Simulation summary

r2SCAN predicts that BaZn3V2O8(OH)2 (R-3m) has an elastic constant C11 of 152 GPa, an elastic constant C12 of 73.5 GPa, an elastic constant C13 of 67.4 GPa, an elastic constant C33 of 197 GPa, an elastic constant C44 of 30.9 GPa and an elastic constant C14 of 2.6 GPa. r2SCAN+U predicts that La5Ti4O15 (P21/c) has an elastic constant C44 of 49.9 GPa, an elastic constant C55 of 55.0 GPa, an elastic constant C66 of 82.0 GPa, an elastic constant C15 of 6.3 GPa, an elastic constant C25 of 7.1 GPa and an elastic constant C35 of 5.3 GPa. r2SCAN predicts that monoclinic lithium zirconate (C2/c) has an elastic constant C11 of 149 GPa, an elastic constant C12 of 61.5 GPa, an elastic constant C13 of 51.1 GPa, an elastic constant C22 of 261 GPa, an elastic constant C23 of 87.5 GPa and an elastic constant C33 of 318 GPa. r2SCAN predicts that Y6Ag5In (Cmmm) has an elastic constant C11 of 113 GPa, an elastic constant C12 of 41.3 GPa, an elastic constant C13 of 56.1 GPa, an elastic constant C22 of 113 GPa, an elastic constant C23 of 56.6 GPa and an elastic constant C33 of 97.7 GPa. r2SCAN gives Sc2ZrZn (P4/mmm) an elastic constant C11 of 124 GPa, an elastic constant C12 of 43.3 GPa, an elastic constant C13 of 57.8 GPa, an elastic constant C33 of 107 GPa, an elastic constant C44 of 61.8 GPa and an elastic constant C66 of 41.2 GPa. r2SCAN gives Ti2TaNb2B6 (Cmmm) an elastic constant C11 of 580 GPa, an elastic constant C12 of 102 GPa, an elastic constant C13 of 151 GPa, an elastic constant C22 of 543 GPa, an elastic constant C23 of 130 GPa and an elastic constant C33 of 489 GPa. r2SCAN+U predicts that Ni2MnSbO6 (P1) has an elastic constant C44 of 86.2 GPa, an elastic constant C55 of 96.5 GPa, an elastic constant C66 of 88.2 GPa, an elastic constant C14 of 11.1 GPa, an elastic constant C15 of 2.0 GPa and an elastic constant C16 of 16.2 GPa. r2SCAN gives Sc5RuAg4 (P4/mmm) an elastic constant C11 of 152 GPa, an elastic constant C12 of 69.2 GPa, an elastic constant C13 of 79.4 GPa, an elastic constant C33 of 125 GPa, an elastic constant C44 of 45.4 GPa and an elastic constant C66 of 38.5 GPa. r2SCAN gives Rh2WIn (P4/mmm) an elastic constant C11 of 422 GPa, an elastic constant C12 of 108 GPa, an elastic constant C13 of 155 GPa, an elastic constant C33 of 319 GPa, an elastic constant C44 of 114 GPa and an elastic constant C66 of 74.6 GPa. r2SCAN+rVV10 gives MnSbSe4 (C2/m) an elastic constant C11 of 34.8 GPa, an elastic constant C12 of 15.6 GPa, an elastic constant C13 of 21.3 GPa, an elastic constant C22 of 105 GPa, an elastic constant C23 of 28.4 GPa and an elastic constant C33 of 104 GPa. r2SCAN gives TaRh5Zn4 (P4/mmm) an elastic constant C11 of 244 GPa, an elastic constant C12 of 166 GPa, an elastic constant C13 of 162 GPa, an elastic constant C33 of 284 GPa, an elastic constant C44 of 91.9 GPa and an elastic constant C66 of 116 GPa. r2SCAN+U gives ZnCrP2O7 (P-1) an elastic constant C44 of 39.4 GPa, an elastic constant C55 of 62.5 GPa, an elastic constant C66 of 73.3 GPa, an elastic constant C14 of -0.6 GPa, an elastic constant C15 of 34.9 GPa and an elastic constant C16 of -8.6 GPa. r2SCAN+rVV10 gives Ta2PtSe4S2 (C2/m) an elastic constant C46 of -2.7 GPa. r2SCAN+U predicts that Ag3NiF6 (P21/c) has an elastic constant C11 of 95.9 GPa, an elastic constant C12 of 79.6 GPa, an elastic constant C13 of 64.7 GPa, an elastic constant C22 of 111 GPa, an elastic constant C23 of 62.0 GPa and an elastic constant C33 of 90.7 GPa. r2SCAN+U predicts that Cu3MnO6 (Cmmm) has an elastic constant C44 of 31.0 GPa, an elastic constant C55 of 54.4 GPa and an elastic constant C66 of 76.8 GPa. r2SCAN predicts that ScHf2Ni4Si4 (Immm) has an elastic constant C11 of 321 GPa, an elastic constant C12 of 112 GPa, an elastic constant C13 of 101 GPa, an elastic constant C22 of 296 GPa, an elastic constant C23 of 86.8 GPa and an elastic constant C33 of 351 GPa. r2SCAN gives Na4SeO5 (P-1) an elastic constant C44 of 36.6 GPa, an elastic constant C55 of 32.1 GPa, an elastic constant C66 of 34.6 GPa, an elastic constant C14 of -5.0 GPa, an elastic constant C15 of -5.7 GPa and an elastic constant C16 of -4.9 GPa. r2SCAN gives CuAu6Ga (I4/mmm) an elastic constant C11 of 171 GPa, an elastic constant C12 of 137 GPa, an elastic constant C13 of 139 GPa, an elastic constant C33 of 157 GPa, an elastic constant C44 of 31.8 GPa and an elastic constant C66 of 24.3 GPa. r2SCAN+rVV10 gives thorium tetrachloride (I41/a) an elastic constant C11 of 48.0 GPa, an elastic constant C12 of 9.5 GPa, an elastic constant C13 of 25.3 GPa, an elastic constant C33 of 93.3 GPa, an elastic constant C44 of 18.5 GPa and an elastic constant C66 of 4.8 GPa. r2SCAN+rVV10 predicts that BPN3H9 (P21/c) has an elastic constant C44 of 4.4 GPa, an elastic constant C55 of 5.0 GPa, an elastic constant C66 of 3.8 GPa, an elastic constant C15 of 2.1 GPa, an elastic constant C25 of -1.4 GPa and an elastic constant C35 of -4.5 GPa. r2SCAN+rVV10 gives Tl3Cd2I7 (Pbam) an elastic constant C44 of 10.6 GPa, an elastic constant C55 of 9.6 GPa and an elastic constant C66 of 7.4 GPa. r2SCAN predicts that HfZn3 (P63/mmc) (remark: elastically unstable) has an elastic constant C11 of 122 GPa, an elastic constant C12 of 148 GPa, an elastic constant C13 of 79.9 GPa, an elastic constant C33 of 198 GPa and an elastic constant C44 of 45.3 GPa. r2SCAN+U predicts that SrCoF4 (I41/a) (remark: elastically unstable) has an elastic constant C11 of 93.4 GPa, an elastic constant C12 of 60.5 GPa, an elastic constant C13 of 34.8 GPa, an elastic constant C33 of 83.6 GPa, an elastic constant C44 of 16.2 GPa and an elastic constant C66 of -22.0 GPa. r2SCAN gives Sr3Cu4Si2 (C2/m) an elastic constant C11 of 93.1 GPa, an elastic constant C12 of 31.4 GPa, an elastic constant C13 of 28.8 GPa, an elastic constant C22 of 127 GPa, an elastic constant C23 of 44.4 GPa and an elastic constant C33 of 81.6 GPa.